DFT results

ordered Cd0.5Zn0.5Te (space group R3m, No. 160), [1-100]–[0001] shear strain: +6.75% by hybrid DFT (HSE06) → calculated minimum vertical band gap 1.560 eV
2H-SiC (space group P63mc, No. 186), [1-100] axis strained uniaxially by -1.2% by HSE03 → calculated minimum vertical band gap 4.848 eV; vs expt.: unstrained SiC (3C, F-43m): smallest direct gap 6.0 eV (298 K)
Ti2Pt2GeSi (space group R3m, No. 160), [0001] axis strained uniaxially by -1.5% by TASK → calculated minimum vertical band gap 1.613 eV
β-Y2Si2O7 (space group C2/m) by M05-2X → calculated minimum vertical band gap 9.554 eV
InAlN2 (space group Cm) by AM05 → calculated minimum vertical band gap 1.339 eV; vs expt.: Al0.5In0.5N (alloy, wurtzite, P63mc): optical gap 2.56 eV (film, sputtered on sapphire, degenerate n-type 10^20-10^21 cm-3, Burstein-Moss shifted)
ordered Mg0.25Cd0.75Te (space group Pmm2, No. 25) by GLLB-SC → calculated minimum vertical band gap 1.977 eV
B2AsSb (space group R3m), -3% uniaxial strain along [1-100] by GW (G0W0 from HSE06) → calculated minimum vertical band gap 2.354 eV
Ca2ScNbO6 (space group R-3, No. 148), keeping the Sr2ScNbO6 lattice by hybrid DFT (HSE06) → calculated minimum vertical band gap 4.814 eV